DFT results

An O atom (bonded to 1 In and 2 Ga; 2.83 Å from the defect) at interstitial H (charge -1; as H on metal; nearest metals Ga at 1.5 Å, Ga at 2.8 Å, Ga at 3.1 Å, Ga at 3.3 Å and In at 3.4 Å) in amorphous InGaO_x (In/Ga = 1/5) was studied in LAK on r2SCAN geometries (remark: such values missed their lab check; a learned potential made the glass; usually not the lowest form at this charge), where its ¹⁷O C_Q equals 4.40 MHz.

An O atom (bonded to 1 In, 1 Ga and 1 Zn; 2.95 Å from the defect) at interstitial H (charge -1; as H on metal; nearest metals In at 1.7 Å, Zn at 3.0 Å, Ga at 3.2 Å, Zn at 3.4 Å and Zn at 3.5 Å) in amorphous InGaZnO4 generated with a cooling rate of 270 K/ps was studied in LAK on r2SCAN geometries (remark: such values missed their lab check; a learned potential made the glass; usually not the lowest form at this charge), where its ¹⁷O C_Q equals 3.25 MHz.

An O atom (bonded to 3 Ga; 1.96 Å from the defect) at an O vacancy (charge +2; the missing O was bonded to 3 Ga; nearest metals Ga at 1.8 Å, Ga at 2.1 Å, Ga at 2.3 Å, In at 2.8 Å and Ga at 3.3 Å) in amorphous In-Ga-Zn oxide (In:Ga:Zn = 1:4:1) was studied in HSE06 on r2SCAN geometries (remark: such values missed their lab check; a learned potential made the glass; includes a lasting rearrangement of the glass), where its ¹⁷O C_Q equals 5.69 MHz.

An O atom (bonded to 1 Ga and 3 Zn; 3.65 Å from the defect) at an O vacancy holding one H (charge -1; as H on metal; the missing O was bonded to 2 In and 1 Ga; nearest metals Ga at 1.8 Å, In at 2.2 Å, In at 2.4 Å, Ga at 3.4 Å and Zn at 3.5 Å) in a-InGaZnO (In:Ga:Zn = 3:1:2) was studied in r2SCAN meta-GGA (remark: such values missed their lab check; a learned potential made the glass; it may ionize in a larger cell; metals trap two of the electrons, and in HSE06 such forms are almost never as stable as charge +1), where its ¹⁷O C_Q equals 0.76 MHz and its EFG asymmetry parameter η equals 0.83.

An O atom (bonded to 3 Ga; to 3 Ga and 1 Zn without the defect; 3.93 Å from the defect) at an O vacancy holding one H (charge -1; as H on metal; the missing O was bonded to 3 Ga; nearest metals Ga at 1.4 Å, Zn at 2.0 Å, Ga at 2.3 Å, Zn at 3.0 Å and Ga at 3.2 Å) in amorphous In-Ga-Zn oxide (In:Ga:Zn = 1:2:1) was studied in LAK on r2SCAN geometries (remark: such values missed their lab check; a learned potential made the glass; metals trap two of the electrons, and in HSE06 such forms are almost never as stable as charge +1), where its ¹⁷O C_Q equals 3.78 MHz.

An O atom (bonded to 2 In and 2 Zn; 2.45 Å from the defect) at an O vacancy holding one H (charge -1; as H on metal; the missing O was bonded to 2 In and 2 Zn; nearest metals Zn at 2.0 Å, Zn at 2.1 Å, In at 2.1 Å, In at 2.3 Å and In at 3.7 Å) in a-InGaZnO (In:Ga:Zn = 5:1:6) was studied in HSE06 on r2SCAN geometries (remark: such values missed their lab check; a learned potential made the glass; metals trap two of the electrons, and in HSE06 such forms are almost never as stable as charge +1; includes a lasting rearrangement of the glass), where its ¹⁷O C_Q equals -3.62 MHz.

Within r2SCAN with semicore states, an O atom (bonded to 1 In, 1 Ga and 2 Zn at 1.89 to 2.47 Å) in a-InGaZnO (In:Ga:Zn = 2:1:1) (defect-free, quenched sample 6) (remark: such values missed their lab check; a learned potential made the glass) is found to have a ¹⁷O C_Q of 4.59 MHz.

An O atom (bonded to 1 In, 1 Ga and 1 Zn; 2.43 Å from the defect) at interstitial H (charge -1; as a hydroxyl; nearest metals Zn at 2.5 Å, Ga at 2.5 Å, In at 2.6 Å, Zn at 2.6 Å and Zn at 2.9 Å) in a-InGaZnO (In:Ga:Zn = 1:3:6) was studied in HSE06 on r2SCAN geometries (remark: such values missed their lab check; a learned potential made the glass; metals trap two of the electrons, and in HSE06 such forms are almost never as stable as charge +1; includes a lasting rearrangement of the glass), where its ¹⁷O C_Q equals 4.68 MHz.